Task: estimate the r2SCAN result for BaZnC$_2$O$_6$ (#166).
Answer: electron effective mass m* 0.65 m_e